{"compound": "amorphous indium gallium zinc oxide with an atomic ratio of In:Ga:Zn = 5:1:6", "system": "O atom (bonded to 3 In; 2.62 Å from the defect) at interstitial H (charge -1; as H on metal; nearest metals Zn at 1.6 Å, In at 2.6 Å, Zn at 2.7 Å, Ga at 3.1 Å and Zn at 3.1 Å)", "method": "r2SCAN meta-GGA", "remark": "not checked against measurements; a learned potential made the glass; usually not the lowest form at this charge; includes a lasting rearrangement of the glass; without the cell's charged background, about 0.2 eV higher per unit of positive charge; with the core hole its sign may differ", "O 1s XPS binding energy shift (initial-state approximation) referenced to the mean of all O sites in the defect-free film [eV]": -0.52, "change in the atom's initial-state O 1s binding energy on introducing the defect [eV]": -0.24}
{"compound": "HfSiO4", "space_group": "I41/amd", "system": "F on O's site next to a vacancy of Hf, charge -1, C1 symmetry, local vibrational mode: the 2nd highest of 3 found about its light atoms, mainly a stretch of Si-O, in a phonon gap", "method": "r2SCAN meta-GGA", "remark": "its lab check passed, but had no case like this", "ν_harm [cm⁻¹]": 770, "harmonic vibrational frequency with ¹⁸O substituted for ¹⁶O at the defect O atom [cm⁻¹]": 744, "harmonic LVM frequency ω with one ³⁰Si instead of ²⁸Si at a distance of 1.71 Å from the defect O atom [cm⁻¹]": 763}
{"compound": "bare Ir(111) surface", "system": "band of the bend of IrH bonded to 9 Ir and Si (the higher in wavenumber of 2 such; one mode per cell) at the reacting site after the step SiH3* → SiH2* + H* (earlier: SiH4 dissociates at its bond to H), simulation cell of 1.0 nm²", "method": "rev-vdW-DF2", "remark": "such values missed their lab check in r2SCAN+rVV10; one H had left the Si atom beforehand, which the equation doesn't show; the product may have lower forms", "ν̃_harm [cm⁻¹]": 406}
{"compound": "fluorinated m-HfO2(001) (7.6 bridging F nm⁻²) after exchange of 2.8 O nm⁻² for 2 F apiece", "system": "removal of one surface atom as HfF4(g), cell area 1.05 nm²", "method": "rev-vdW-DF2//r2SCAN+rVV10", "remark": "not checked against measurements; a rebuilt layer, which a real surface needn't reach; an upper bound; the starting surface has a lower form", "lowest-energy removal cost among the sites examined, any ligands taken off the surface [eV]": 4.08}
{"compound": "a single Al adatom on Re(0001)", "method": "transition-state theory on RPBE with r2SCAN+rVV10's prefactor", "remark": "the same calculation in r2SCAN+rVV10 missed its lab check on barriers", "hopping rate per path in the easiest direction at 25 °C [s⁻¹]": 9.9e+08, "hopping rate per path in the easiest direction at 100 °C [s⁻¹]": 5.3e+09, "hopping rate per path in the easiest direction at 250 °C [s⁻¹]": 3.6e+10, "hopping rate per path in the easiest direction at 400 °C [s⁻¹]": 1e+11}
{"compound": "shorted FeCAP made of (001)-oriented Pca21 Hf0.5Zr0.5O2 and Mo(110) electrodes", "system": "8 cation planes thick, ordered alloy, bcc Mo strained to fit the film, abrupt single-domain model, polarization counted from cubic fluorite, with Al in place of the metal of the electrode's first plane at its top interface, polarized toward the top interface, planes counted from the interface that the polarization points away from", "method": "r2SCAN+rVV10", "remark": "not checked against measurements", "layer-projected DOS at the Fermi energy, cation layer 1 [per eV per cation]": 0.11, "layer-projected DOS at the Fermi energy, cation layer 2 [per eV per cation]": 0.0079, "layer-projected DOS at the Fermi energy, cation layer 3 [per eV per cation]": 0.00049, "layer-projected DOS at the Fermi energy, cation layer 4 [per eV per cation]": 6.5e-05, "layer-projected DOS at the Fermi energy, cation layer 5 [per eV per cation]": 0.00019, "layer-projected DOS at the Fermi energy, cation layer 6 [per eV per cation]": 0.0020}
{"compound": "wurtzite InN", "space_group": "P63mc", "system": "C on In's site, charge +1, C relaxed off the site", "method": "r2SCAN meta-GGA", "C displacement from the ideal lattice site [Å]": 0.71}
{"compound": "the reaction AlCpCl2* → AlCl2* + (Cp)* on Al/Cu-terminated η2-CuAl(001) (axes b < c < a)", "method": "rev-vdW-DF2", "remark": "this method missed its lab check", "activation energy (Ea) relative to the adsorbed reactant state [eV]": 0.71, "transition-state energy referenced to the vapour-phase reactant [eV]": -1.56}
{"compound": "thermal ALD of Co on Co(0001) from CoCp2, then HCOOH", "system": "doses: 10 Pa for 2 s then 100 Pa for 10 s, with 5 s purges", "method": "a mean-field microkinetic model on rev-vdW-DF2 (worse than guessing on published processes)", "remark": "this model missed its lab check; may miss an oxide, with no Hubbard U; the model has no sink for the precursor's carbon, so any that stays limits growth; saturation is unsure, as dense layers rebuild the surface; rests on which adsorbates are assumed to crowd each other; the precursor may go on decomposing, so the real window may end far lower; the film may be impure", "lower limit of the ALD temperature window (scanned from 50 to 400 °C) [°C]": 325}
{"compound": "zinc-blende SiC", "system": "Sc_Si, 3C polytype, charge 0, spin 1/2, about C3v symmetry, nucleus: C with 3 Si at 1.87 Å and 1 Sc at 2.17 Å, with the most spin", "method": "r2SCAN on HSE06 geometries", "remark": "in a test radical the isotropic part was over 25% off the all-electron value", "isotropic ¹³C hyperfine coupling constant [MHz]": 93.4, "¹³C anisotropic hyperfine parameter b (A∥ = a + 2b) [MHz]": 52.8}
{"compound": "Si dangling bond (backed by two Si and one O) with added O near the interface of SiO2 on Si0.75Ge0.25(001) strained to Si", "system": "depth in Si0.75Ge0.25 = 0.8 Å, relative to interface 2", "method": "HSE06 hybrid DFT", "remark": "one site in one model; the site was built around H, so may be tight; a lower structure may be missing; the passivant also bonds to other atoms; not checked against measurements", "binding energy of O relative to a free O atom (positive if bound), charge state +1 before and after binding [eV]": 5.40, "binding energy of O relative to a free O atom (positive if bound), charge state 0 before and after binding [eV]": 5.82, "binding energy of O relative to a free O atom (positive if bound), charge state -1 before and after binding [eV]": 6.71, "O binding energy Eb (free-atom reference, EF at the Si0.75Ge0.25 VBM, positive = bound) [eV]": 5.51, "O binding energy relative to the gas-phase atom (positive when bound, EF midway between the VBM and CBM of Si0.75Ge0.25) [eV]": 6.11, "O binding energy Eb (free-atom reference, positive if bound, EF at the Si0.75Ge0.25 CBM) [eV]": 6.56}
{"compound": "zinc indium gallium oxide (ZnInGaO4)", "space_group": "No. 160", "system": "Gd_In, ordered cell, neutral defect density 1e20 cm⁻³", "method": "r2SCAN + T-matrix and Boltzmann transport", "remark": "this method missed its lab check; the real, disordered material conducts heat much less well", "defect contribution to the mean phonon scattering rate at 0.5 THz [ns⁻¹]": 0.0045, "defect contribution to the mean phonon scattering rate at 1 THz [ns⁻¹]": 0.080, "defect contribution to the mean phonon scattering rate at 1.5 THz [ns⁻¹]": 0.59, "defect contribution to the mean phonon scattering rate at 2 THz [ns⁻¹]": 25, "defect contribution to the mean phonon scattering rate at 3 THz [ns⁻¹]": 24, "defect contribution to the mean phonon scattering rate at 4 THz [ns⁻¹]": 39}
{"compound": "α-quartz SiO2(0001), geminal silanol density 9.7 nm⁻², OH-to-Cl conversion 0.7 nm⁻²", "system": "recoil ejection of SiCl(OH) from the surface, simulated at 0 K in a 1.44 nm² cell, one trajectory: SiCl(OH) (2 Si-O bonds to the surface, Si 1.60 Å below the highest atom) kicked as a whole along the outward normal with 21.83 eV, the departing fragment being the kicked atoms plus any ligands held on them, less any that have broken away", "method": "r2SCAN molecular dynamics", "elevation gain of the departing fragment at 7.49 fs [Å]": 0.53, "elevation gain of the departing fragment at 15.15 fs [Å]": 1.02, "elevation gain of the departing fragment at 24.83 fs [Å]": 1.54, "elevation gain of the departing fragment at 35.63 fs [Å]": 2.01, "elevation gain of the departing fragment at 50.92 fs [Å]": 2.51, "elevation gain of the departing fragment at 68.92 fs [Å]": 3.01}
{"compound": "clean Ge(001)-2×1", "system": "reaction NH3(g) → NH2* + H* (dissociative adsorption; NH2 goes to the Ge atom and H to the Sn atom) at neighbouring atoms of two dimers in one row (bare Ge and bare Sn), 2.56 nm² cell", "method": "HSE06-D3(BJ)//r2SCAN+rVV10", "remark": "r2SCAN+rVV10 missed its lab check on barriers", "Ea from the adsorbed state [eV]": 1.67, "ETS − E(separated reactants) [eV]": 0.49, "backward reaction barrier [eV]": 0.79}
{"compound": "the reaction Ti(N(CH3)2)2Cl2* → Ti(N(CH3)2)Cl2* + N(CH3)2* on Si-terminated C54-TiSi2(111) precovered with 17.6 Ti per nm²", "system": "1.36 nm² cell", "method": "harmonic transition-state theory on optB88-vdW//rev-vdW-DF2", "remark": "the same calculation in rev-vdW-DF2 missed its lab check on clean surfaces' barriers; the program warned about an electronic state; may be too fast, as any rise to the separated fragments isn't counted", "log10 of the reaction probability per incident gas molecule at 300 °C": 0.0}
{"compound": "a Si dangling bond (backed by three Si) near the interface of Al2O3 on Si(001)", "system": "0.9 Å into the Si from interface 1, the upper (001) face of Si against Al2O3, total charge -1, reaction: Si-H + H in a bond of the channel → bare Si + H2", "method": "r2SCAN meta-GGA", "remark": "one path at one site in one model; the bonds that change differ from those named; the products have a lower arrangement; only H's modes are counted; the same calculation in HSE06 missed its lab check", "ZPE correction to the forward barrier (H) [eV]": -0.114, "change in forward barrier height due to zero-point energy, deuterated [eV]": -0.080, "zero-point shift of the backward barrier, protium [eV]": -0.099, "ZPVE correction to the reverse reaction barrier with D [eV]": -0.070, "reaction ZPE change, products minus reactants, with ¹H [eV]": -0.015, "zero-point energy correction to the reaction energy, with deuterium [eV]": -0.010}